{"compound": "SnGe9Si2", "space_group": "P3m1", "system": "Bi_Sn, sublattice concentration 1/4", "method": "GGA-PBEsol", "ΔE_sub [eV]": 0.79}
{"compound": "Bi4PO4Cl", "space_group": "C2/m", "method": "GGA-PBE", "remark": "without LO-TO splitting", "highest-frequency Γ mode without LO–TO splitting [cm⁻¹]": 467}
{"compound": "HfZrNi2Sn2 intermetallic", "space_group": "R3m", "system": "(11-20) face, d_slab = 6.4 Å", "method": "DFT-LDA", "mean distance to the closest neighbouring atom [angstrom]": 2.536, "geometric slab thickness excluding atomic radii [angstrom]": 4.491, "minimum distance between any two atoms [angstrom]": 2.484}
{"compound": "MgTiCu2 intermetallic", "space_group": "P4/mmm", "system": "(110) face, d_slab = 8.8 Å", "method": "GGA-PBE", "electron work function [eV]": 3.98}
{"compound": "MnFe2Co intermetallic", "space_group": "P4mm", "system": "(110) face, d_slab = 3.9 Å", "method": "MEAM (force field)", "γ_surf [J/m^2]": 1.93}
{"compound": "magnesium zinc oxide MgZnO2", "space_group": "P3m1", "system": "(11-20) face, d_slab = 6.5 Å", "method": "GGA-PBEsol", "IP [eV]": 5.78}
{"compound": "rock-salt AgCl", "space_group": "Fm-3m", "method": "GGA-PBE", "heat of formation [eV/atom]": -0.46, "measured": "formation enthalpy -127 kJ/mol (298.15 K)"}
{"compound": "chromium nitride CrN", "space_group": "I4/mmm", "method": "AM05", "largest local magnetic moment (spin contribution) [Bohr magnetons]": 2.233, "measured": "CrN (NaCl type): ordered moment 2.4 μB (for Cr, low temperature, neutron diffraction)"}
{"compound": "CoAg intermetallic", "space_group": "P-6m2", "system": "(11-20) face, d_slab = 6.8 Å", "method": "GGA-PBE", "electron work function [eV]": 4.27}
{"compound": "mercury zinc telluride HgZnTe2", "space_group": "P3m1", "system": "(11-20) face, d_slab = 4.5 Å", "method": "HSEsol", "electron affinity (EA) [eV]": 3.33}
{"compound": "Janus PtSSe", "space_group": "P3m1", "system": "sheet, 3 layers", "method": "PBE+D3(BJ)", "mean distance to the closest neighbouring atom [angstrom]": 2.447, "thickness t measured between outermost atomic centres [angstrom]": 12.15, "mean interlayer d-spacing [angstrom]": 4.806}
{"compound": "In2GaN2As (010) surface", "space_group": "Imm2", "system": "d_slab = 7.5 Å", "method": "GGA-PBEsol", "γ_surf [J/m^2]": 0.87}
{"compound": "KNaH2", "space_group": "P4/mmm", "system": "Sr substituting for K, 25% Sr", "method": "WC", "calculated widest DOS gap near the Fermi level EF [eV]": 1.993, "calculated energy separation between the highest filled and lowest empty states [eV]": 0.000}
{"compound": "Bi3Sb2AsSe3Te6", "system": "sheet", "method": "GGA-PBEsol", "remark": "doubtful", "electron affinity (EA) [eV]": 4.77}
{"compound": "cadmium zinc telluride CdZnTe2", "space_group": "P3m1", "system": "(11-20) face, d_slab = 6.8 Å", "method": "PBE+D3(BJ)", "calculated lowest direct band-gap energy E_dir [eV]": 2.147}
{"compound": "NiAl intermetallic", "system": "(110) film, ~10 Å thick", "method": "GGA-PBEsol", "mean density of states in a window of roughly ±0.2 eV centred on EF [states/eV per atom]": 0.493}
{"compound": "Al3GaPN3", "space_group": "P6_3mc", "method": "GGA-PBE", "electron effective mass [m0]": 0.19}
{"compound": "Al5SbPAs3", "space_group": "Cm", "method": "PBE0@PBE", "calculated band gap Eg [eV]": 2.22}
{"compound": "hafnium tin sulfide HfSn4S10", "space_group": "C2/m", "system": "sheet, 2-layer stack", "method": "r²SCAN+rVV10", "remark": "doubtful: the k-mesh, or the interpolation on it, may be too coarse", "electron effective mass [m0]": 0.78}
{"compound": "Mg3ScAg4 intermetallic", "space_group": "Im-3m", "method": "GGA-PBE", "polycrystalline shear wave velocity [km s⁻¹]": 1.986, "Debye temperature ΘD from the average sound velocity [K]": 248.2}
{"compound": "ruthenium nickel silicide RuNiSi2", "space_group": "P2_1", "method": "MACE-MPA-0 (machine-learned potential)", "wavenumber of the lowest-lying optical phonon at the Brillouin zone centre (negative if imaginary) [cm⁻¹]": 105.7}
{"compound": "MgCuAl2 intermetallic", "space_group": "Cmcm", "system": "(001) face, d_slab = 7.1 Å", "method": "GGA-PBE", "remark": "doubtful: it includes the strain energy of another functional's geometry", "γ_surf [J/m^2]": 1.41}
{"compound": "hafnium tantalum carbide HfTa2C3", "space_group": "P-3m1", "system": "neutral Ta_Hf, 24-site supercell", "method": "r²SCAN", "mean outward displacement of first-shell atoms from the defect site [angstrom]": -0.029, "largest atomic shift in the host crystal [angstrom]": 0.030}
{"compound": "RuAsP", "space_group": "Pmn2_1", "method": "HSE", "calculated band gap Eg [eV]": 1.02, "measured": "RuAsP (phase not stated): optical gap 0.8 eV (298 K, approximate, sintered powder, diffuse reflectance)"}